Calculated properties

- FeMnCeB6 (Pbam): r2SCAN density 6.17 g/cm3, E_hull (compound itself excluded from the hull) 102 meV atom⁻¹, E_coh per atom 5.89 eV/atom, density of states at the Fermi level 0.30 per eV per atom
- ZrAl2O5 (P-1): r2SCAN density 4.15 g/cm3, E_coh per atom 6.73 eV/atom
- MoGaZn2N4 (Pmn21), (101) face: r2SCAN (remark: may be polar) surface energy γ 1.01 J m⁻²
- GaBiBa2O6 (Fm-3m): r2SCAN total magnetic moment per atom 0.00 Bohr magnetons per atom
- TiLa3LiO7 (P21), (112) face: r2SCAN surface energy γ 1.01 J m⁻²
- InCd5Sb2As3 (Cc), (021) face: r2SCAN+rVV10 (remark: perhaps lowered by a distortion) surface energy γ 0.63 J m⁻²
- Zn2ZrGeN4 (Cc): r2SCAN total magnetic moment per atom 0.00 Bohr magnetons per atom
- sillenite FeBi25O40 (P23): r2SCAN+U mean atomic volume 16.3 A^3/atom